Computed values

Q: What does r2SCAN meta-GGA give for oxygen solute at the Σ3[1-10](112) symmetrical tilt grain boundary in body-centered cubic tungsten (A = 0.74 nm² per solute) (remark: not checked against measurements)?
A: The free surface segregation energy of an interstitial solute relative to bulk W, solute left in place on cleaving (< 0 when bound) is -5.44 eV.